Crystal	System	Method	Remark	Result
amorphous InGaZnO4 of low density (5.24 g/cm³)	O atom (bonded to 2 In and 1 Zn; 3.12 Å from the defect) at interstitial H (charge -1; as a hydroxyl; nearest metals Zn at 2.4 Å, In at 2.6 Å, In at 3.0 Å, Ga at 3.2 Å and Ga at 3.2 Å)	r2SCAN	such values missed their lab check; a learned potential made the glass; metals trap two of the electrons, and in HSE06 such forms are almost never as stable as charge +1; includes a lasting rearrangement of the glass	¹⁷O C_Q 4.37 MHz; asymmetry parameter of the nuclear quadrupole interaction 0.55
amorphous mixed oxide of indium, gallium and zinc in the atomic proportions 5:1:6	O atom (bonded to 2 In and 2 Zn; 3.71 Å from the defect) at interstitial H (charge -1; as a hydroxyl; nearest metals In at 2.2 Å, Zn at 2.4 Å, Zn at 2.5 Å, In at 2.5 Å and In at 2.9 Å)	HSE06 on r2SCAN geometries	such values missed their lab check; a learned potential made the glass; metals trap two of the electrons, and in HSE06 such forms are almost never as stable as charge +1; includes a lasting rearrangement of the glass	¹⁷O C_Q 2.56 MHz
amorphous Ga-Zn oxide (Ga:Zn = 1:2)	O atom (bonded to 1 Ga and 3 Zn; 2.49 Å from the defect) at interstitial H (charge -1; as a hydroxyl; nearest metals Ga at 2.3 Å, Zn at 2.3 Å, Zn at 2.4 Å, Zn at 2.6 Å and Zn at 2.7 Å)	HSE06 on r2SCAN geometries	such values missed their lab check; a learned potential made the glass; metals trap two of the electrons, and in HSE06 such forms are almost never as stable as charge +1; includes a lasting rearrangement of the glass	¹⁷O C_Q -2.59 MHz
amorphous In2O3	O atom (bonded to 4 In; 3.17 Å from the defect) at an O vacancy holding two H (charge +2; as one H on metal and a hydroxyl; the missing O was bonded to 4 In; nearest metals In at 2.0 Å, In at 2.1 Å, In at 2.7 Å, In at 2.8 Å and In at 3.8 Å)	HSE06 on r2SCAN geometries	such values missed their lab check; a learned potential made the glass	¹⁷O C_Q 1.89 MHz
amorphous mixed oxide of indium, gallium and zinc in the atomic proportions 3:1:1	O atom (bonded to 2 In, 1 Ga and 1 Zn; 3.53 Å from the defect) at interstitial H (charge -1; as a hydroxyl; nearest metals In at 2.5 Å, In at 2.6 Å, In at 2.7 Å, Zn at 2.8 Å and In at 2.8 Å)	HSE06 on r2SCAN geometries	such values missed their lab check; a learned potential made the glass; metals trap two of the electrons, and in HSE06 such forms are almost never as stable as charge +1; includes a lasting rearrangement of the glass	¹⁷O C_Q 2.47 MHz
In-Zn-O in the amorphous phase (In:Zn at. ratio 2:1)	O atom (bonded to 1 In and 3 Zn; 2.92 Å from the defect) at an O vacancy holding one H (charge +1; as H on metal; the missing O was bonded to 2 In and 2 Zn; nearest metals In at 2.1 Å, Zn at 2.2 Å, Zn at 2.6 Å, In at 2.6 Å and Zn at 3.3 Å)	LAK on r2SCAN geometries	such values missed their lab check; a learned potential made the glass	¹⁷O C_Q -1.61 MHz
amorphous mixed oxide of indium, gallium and zinc in the atomic proportions 3:1:2	O atom (bonded to 1 In, 1 Ga and 2 Zn at 1.84 to 2.13 Å), defect-free quenched configuration #2	r2SCAN with semicore states	such values missed their lab check; a learned potential made the glass	¹⁷O C_Q -2.24 MHz
amorphous In-Ga-Zn oxide (In:Ga:Zn = 10:1:1)	O atom (bonded to 4 In; 3.41 Å from the defect) at an O vacancy (charge 0; the missing O was bonded to 4 In; nearest metals In at 1.9 Å, In at 2.1 Å, In at 2.3 Å, In at 2.3 Å and In at 3.4 Å)	r2SCAN	such values missed their lab check; a learned potential made the glass	¹⁷O C_Q 2.45 MHz; asymmetry parameter of the nuclear quadrupole interaction 0.86
amorphous mixed oxide of indium, gallium and zinc in the atomic proportions 1:4:1	O atom (bonded to 2 Ga and 2 Zn at 1.81 to 2.14 Å), defect-free quenched configuration #1	LAK on r2SCAN geometries	such values missed their lab check; a learned potential made the glass	¹⁷O C_Q 2.05 MHz
In-Zn-O in the amorphous phase (In:Zn at. ratio 1:3)	O atom (bonded to 2 In and 2 Zn at 1.94 to 2.18 Å), defect-free quenched configuration #2	LAK on r2SCAN geometries	such values missed their lab check; a learned potential made the glass	¹⁷O C_Q 2.19 MHz
Ga2O3 in the amorphous state	O atom (neighbours Ga at 1.88 Å (which has 4 O), Ga at 1.88 Å (4 O), Ga at 1.97 Å (4 O); 2.52 Å from the defect) at an O vacancy holding one H (charge +1; as H on metal; the missing O was bonded to 3 Ga; nearest metals Ga at 1.7 Å, Ga at 1.9 Å, Ga at 2.5 Å, Ga at 3.1 Å and Ga at 3.5 Å)	LAK on r2SCAN geometries	such values missed their lab check; a learned potential made the glass	¹⁷O C_Q 6.57 MHz; asymmetry parameter of the nuclear quadrupole interaction 0.25
amorphous mixed oxide of indium, gallium and zinc in the atomic proportions 4:2:3	O atom (neighbours Zn at 2.00 Å (which has 4 O), In at 2.09 Å (5 O), In at 2.20 Å (5 O), In at 2.45 Å (6 O); 2.23 Å from the defect) at an O vacancy (charge +2; the missing O was bonded to 2 In, 1 Ga and 1 Zn; nearest metals Zn at 2.0 Å, In at 2.3 Å, In at 2.4 Å, Ga at 2.5 Å and Ga at 2.7 Å)	LAK on r2SCAN geometries	such values missed their lab check; a learned potential made the glass	¹⁷O C_Q 2.83 MHz; asymmetry parameter of the nuclear quadrupole interaction 0.49
amorphous In-Ga-Zn oxide (In:Ga:Zn = 2:1:3)	O atom (bonded to 2 In and 2 Zn; to 2 In and 1 Zn without the defect; 3.80 Å from the defect) at an O vacancy (charge 0; the missing O was bonded to 2 In and 2 Zn; nearest metals Zn at 1.6 Å, In at 1.7 Å, In at 2.4 Å, Zn at 2.4 Å and Zn at 3.7 Å)	LAK on r2SCAN geometries	such values missed their lab check; a learned potential made the glass; the sign means little, as η is near 1	¹⁷O C_Q 3.14 MHz
amorphous mixed oxide of indium, gallium and zinc in the atomic proportions 1:1:2	O atom (bonded to 2 In, 1 Ga and 1 Zn; 2.91 Å from the defect) at an O vacancy (charge +2; the missing O was bonded to 1 Ga and 2 Zn; nearest metals Zn at 1.9 Å, Zn at 2.1 Å, Ga at 2.6 Å, Ga at 3.1 Å and Zn at 3.2 Å)	LAK on r2SCAN geometries	such values missed their lab check; a learned potential made the glass	¹⁷O C_Q 3.53 MHz
amorphous Ga-Zn oxide (Ga:Zn = 1:1)	O atom (bonded to 3 Ga; 3.58 Å from the defect) at interstitial H (charge +1; as a hydroxyl; nearest metals Ga at 2.4 Å, Ga at 2.4 Å, Ga at 2.9 Å, Ga at 3.1 Å and Ga at 3.7 Å)	LAK on r2SCAN geometries	such values missed their lab check; a learned potential made the glass	¹⁷O C_Q 5.02 MHz
amorphous mixed oxide of indium, gallium and zinc in the atomic proportions 1:3:2	O atom (bonded to 1 In and 3 Zn at 1.96 to 2.11 Å), defect-free quenched configuration #3	r2SCAN	such values missed their lab check; a learned potential made the glass; the sign means little, as η is near 1	¹⁷O C_Q 1.94 MHz; asymmetry parameter of the nuclear quadrupole interaction 0.99
In-Ga-O in the amorphous phase (In:Ga at. ratio 1:5)	O atom (bonded to 3 Ga; 3.43 Å from the defect) at interstitial H (charge -1; as H on metal; nearest metals Ga at 1.6 Å, Ga at 2.6 Å, Ga at 3.1 Å, Ga at 3.2 Å and Ga at 3.3 Å)	HSE06 on r2SCAN geometries	such values missed their lab check; a learned potential made the glass; usually not the lowest form at this charge	¹⁷O C_Q -5.63 MHz
amorphous Ga-Zn oxide (Ga:Zn = 2:1)	O atom (bonded to 2 Ga and 1 Zn; 3.36 Å from the defect) at an O vacancy (charge +2; the missing O was bonded to 3 Ga; nearest metals Ga at 2.4 Å, Ga at 2.5 Å, Ga at 2.6 Å, Ga at 2.8 Å and Zn at 3.0 Å)	HSE06 on r2SCAN geometries	such values missed their lab check; a learned potential made the glass; includes a lasting rearrangement of the glass	¹⁷O C_Q 5.17 MHz
amorphous In-Zn oxide (In:Zn = 1:1)	O atom (bonded to 1 In and 2 Zn; 2.82 Å from the defect) at an O vacancy holding one H (charge -1; as H on metal; the missing O was bonded to 2 In and 1 Zn; nearest metals In at 1.9 Å, Zn at 2.1 Å, In at 2.2 Å, In at 3.2 Å and Zn at 3.6 Å)	r2SCAN	such values missed their lab check; a learned potential made the glass; the structure isn't a minimum in HSE06; it may ionize in a larger cell; metals trap two of the electrons, and in HSE06 such forms are almost never as stable as charge +1	¹⁷O C_Q 4.22 MHz; asymmetry parameter of the nuclear quadrupole interaction 0.20
amorphous In-Ga oxide (In:Ga = 1:1)	O atom (bonded to 3 In and 1 Ga; to 2 In and 1 Ga without the defect; 3.07 Å from the defect) at an O vacancy holding one H (charge +1; as H on metal; the missing O was bonded to 1 In and 2 Ga; nearest metals Ga at 1.8 Å, Ga at 2.2 Å, In at 2.5 Å, Ga at 2.8 Å and In at 3.6 Å)	LAK on r2SCAN geometries	such values missed their lab check; a learned potential made the glass	¹⁷O C_Q 3.12 MHz
amorphous mixed oxide of indium, gallium and zinc in the atomic proportions 2:1:1	O atom (bonded to 2 In and 1 Ga; 3.48 Å from the defect) at interstitial H (charge +1; as a hydroxyl; nearest metals Zn at 2.6 Å, In at 2.6 Å, In at 2.6 Å, Zn at 3.0 Å and Ga at 3.0 Å)	r2SCAN	such values missed their lab check; a learned potential made the glass	¹⁷O C_Q 5.05 MHz; asymmetry parameter of the nuclear quadrupole interaction 0.57
amorphous mixed oxide of indium, gallium and zinc in the atomic proportions 1:2:1	O atom (bonded to 2 In and 1 Ga at 1.83 to 2.20 Å), defect-free quenched configuration #3	r2SCAN	such values missed their lab check; a learned potential made the glass	¹⁷O C_Q 4.24 MHz; asymmetry parameter of the nuclear quadrupole interaction 0.62
amorphous mixed oxide of indium, gallium and zinc in the atomic proportions 3:2:1	O atom (bonded to 3 In and 1 Ga; 2.70 Å from the defect) at interstitial H (charge -1; as a hydroxyl; nearest metals Ga at 2.4 Å, Zn at 2.6 Å, In at 2.7 Å, Ga at 2.8 Å and In at 2.9 Å)	LAK on r2SCAN geometries	such values missed their lab check; a learned potential made the glass; it may ionize in a larger cell; metals trap two of the electrons, and in HSE06 such forms are almost never as stable as charge +1	¹⁷O C_Q -1.23 MHz
amorphous mixed oxide of indium, gallium and zinc in the atomic proportions 2:3:1	O atom (bonded to 1 In, 1 Ga and 1 Zn at 1.80 to 2.32 Å), defect-free quenched configuration #1	LAK on r2SCAN geometries	such values missed their lab check; a learned potential made the glass	¹⁷O C_Q -4.49 MHz